Crystal	Symmetry	Case	Method	Result
lonsdaleite germanium	-	-0.75% biaxial strain in the (0001) plane	Tersoff (force field)	ΔE vs. the undeformed cell 1.477 meV atom⁻¹; avg. in-plane stress (+ = tension) -1.415 GPa
rocksalt zinc oxide	-	+4.5% biaxial strain in the (001) plane, other dimensions held	PBE+D3(BJ)	ΔE vs. the undeformed cell 41.10 meV atom⁻¹; avg. in-plane stress (+ = tension) 13.01 GPa
trigonal Te	P3121	-0.8% biaxial strain in the (0001) plane	PET-OMat-S+D3(BJ) (machine-learned potential)	ΔE vs. the undeformed cell 0.090 meV atom⁻¹; avg. in-plane stress (+ = tension) -0.058 GPa
Sn4GeSi3	Pmm2	-2.4% biaxial strain in the (010) plane	GFN1-xTB (tight binding)	ΔE vs. the undeformed cell 8.937 meV atom⁻¹; avg. in-plane stress (+ = tension) -1.669 GPa
Sn5SiGe6	P31m	+2% biaxial strain in the (0001) plane, other dimensions held	PET-OMat-S (machine-learned potential)	ΔE vs. the undeformed cell 8.352 meV atom⁻¹; avg. in-plane stress (+ = tension) 2.200 GPa
ordered Si0.875Ge0.125	P-43m	+1.2% biaxial strain in the (001) plane	GFN1-xTB (tight binding)	ΔE vs. the undeformed cell 2.523 meV atom⁻¹; avg. in-plane stress (+ = tension) 1.482 GPa
AgCu2Sn	Amm2	+1.5% biaxial strain in the (100) plane, other dimensions held	PET-MAD-S 1.6 (machine-learned potential)	ΔE vs. the undeformed cell 4.362 meV atom⁻¹; avg. in-plane stress (+ = tension) 2.875 GPa
In2GaAlSb4	P-4m2	+1% uniaxial strain along [001]	MACE-MPA-0 (machine-learned potential)	ΔE vs. the undeformed cell 0.358 meV atom⁻¹; σ_uniaxial (tensile > 0) 0.350 GPa
ordered Sn0.125Si0.875C	Pm	+2.25% shear strain between [010] and [001]	r2SCAN	ΔE vs. the undeformed cell 2.585 meV atom⁻¹; shearing stress (τ) 3.350 GPa
B2PN	-	two-dimensional crystal, +1.6% uniaxial strain along a shortest lattice vector	PET-MAD-S 1.6 (machine-learned potential)	ΔE vs. the undeformed cell 3.881 meV atom⁻¹; 2D uniaxial stress σ (positive in tension) 2.287 N/m
Ru3Ir	P-3m1	+1% biaxial strain in the (11-20) plane	PET-OMat-S (machine-learned potential)	ΔE vs. the undeformed cell 5.392 meV atom⁻¹; avg. in-plane stress (+ = tension) 6.103 GPa
SrZrCo4Ge4	C2/m	+2.25% biaxial strain in the (010) plane	SevenNet-l3i5 (machine-learned potential)	ΔE vs. the undeformed cell 7.994 meV atom⁻¹; avg. in-plane stress (+ = tension) 3.458 GPa
RuFe2Pt	P4/mmm	-1.6% uniaxial strain along [110]	PET-OMat-S (machine-learned potential)	ΔE vs. the undeformed cell 2.610 meV atom⁻¹; σ_uniaxial (tensile > 0) -4.155 GPa
CsRbTeI6	F-43m	+4.5% uniaxial strain along [001]	LDA	ΔE vs. the undeformed cell 3.887 meV atom⁻¹; σ_uniaxial (tensile > 0) 0.704 GPa
RhNiCu	I4mm	+2% biaxial strain in the (001) plane	PET-OMat-S (machine-learned potential)	ΔE vs. the undeformed cell 4.667 meV atom⁻¹; avg. in-plane stress (+ = tension) 2.727 GPa
CoAgAl	I4mm	+0.8% uniaxial strain along [001]	PET-OMAD-S (machine-learned potential)	ΔE vs. the undeformed cell 0.168 meV atom⁻¹; σ_uniaxial (tensile > 0) 0.609 GPa
cuprite cuprous oxide	-	+1.5% biaxial strain in the (001) plane	PBEsol	ΔE vs. the undeformed cell 0.719 meV atom⁻¹; avg. in-plane stress (+ = tension) 0.649 GPa
Tl6TeO6	R-3	+0.75% uniaxial strain along [1-100]	PBE	ΔE vs. the undeformed cell 0.022 meV atom⁻¹; σ_uniaxial (tensile > 0) 0.076 GPa
Ga3Al2InN3P3	P31m	+3% biaxial strain in the (11-20) plane	LDA	ΔE vs. the undeformed cell 17.66 meV atom⁻¹; avg. in-plane stress (+ = tension) 6.223 GPa
Nb4AlC3	P63/mmc	-1.5% uniaxial strain along [1-100]	PET-OMat-S (machine-learned potential)	ΔE vs. the undeformed cell 3.018 meV atom⁻¹; σ_uniaxial (tensile > 0) -4.905 GPa
PtSSe	-	two-dimensional crystal, +2% biaxial strain in its plane	GFN1-xTB (tight binding)	ΔE vs. the undeformed cell 6.785 meV atom⁻¹; mean in-plane 2D stress (positive = tensile) 1.380 N/m
HfZrTiN3	C2/m	+1% biaxial strain in the (001) plane	PET-OMat-S (machine-learned potential)	ΔE vs. the undeformed cell 2.828 meV atom⁻¹; avg. in-plane stress (+ = tension) 4.015 GPa
L21 Ni2MnGa	-	+4.5% biaxial strain in the (111) plane, other dimensions held	MACE-MPA-0 (machine-learned potential)	ΔE vs. the undeformed cell 53.11 meV atom⁻¹; avg. in-plane stress (+ = tension) 13.54 GPa
Cd6S3Se2Te	Cm	+1.6% uniaxial strain along [010], other dimensions held	PBEsol	ΔE vs. the undeformed cell 1.288 meV atom⁻¹; σ_uniaxial (tensile > 0) 1.198 GPa